{"compound": "orthorhombic CoCu2BaSe4", "space_group": "Ama2", "method": "r2SCAN", "vibrational free energy at 50 K [meV atom⁻¹]": 24, "vibrational free energy at 100 K [meV atom⁻¹]": 18, "vibrational free energy at 200 K [meV atom⁻¹]": -6, "vibrational free energy at 298 K [meV atom⁻¹]": -42, "vibrational free energy at 600 K [meV atom⁻¹]": -196, "vibrational free energy at 1000 K [meV atom⁻¹]": -460}
{"compound": "Gd5Lu3O12", "space_group": "I212121", "method": "r2SCAN", "vibrational free energy at 50 K [meV atom⁻¹]": 55, "vibrational free energy at 100 K [meV atom⁻¹]": 53, "vibrational free energy at 200 K [meV atom⁻¹]": 42, "vibrational free energy at 298 K [meV atom⁻¹]": 22, "vibrational free energy at 600 K [meV atom⁻¹]": -76, "vibrational free energy at 1000 K [meV atom⁻¹]": -264}
{"compound": "B2 KBr", "method": "r²SCAN+rVV10", "vibrational free energy at 50 K [meV atom⁻¹]": 16, "vibrational free energy at 100 K [meV atom⁻¹]": 8, "vibrational free energy at 200 K [meV atom⁻¹]": -23, "vibrational free energy at 298 K [meV atom⁻¹]": -66, "vibrational free energy at 600 K [meV atom⁻¹]": -243, "vibrational free energy at 1000 K [meV atom⁻¹]": -537}
{"compound": "ZnMnSe2", "space_group": "P3m1", "method": "r2SCAN", "vibrational free energy at 50 K [meV atom⁻¹]": 27, "vibrational free energy at 100 K [meV atom⁻¹]": 22, "vibrational free energy at 200 K [meV atom⁻¹]": 0.0, "vibrational free energy at 298 K [meV atom⁻¹]": -33, "vibrational free energy at 600 K [meV atom⁻¹]": -178, "vibrational free energy at 1000 K [meV atom⁻¹]": -430}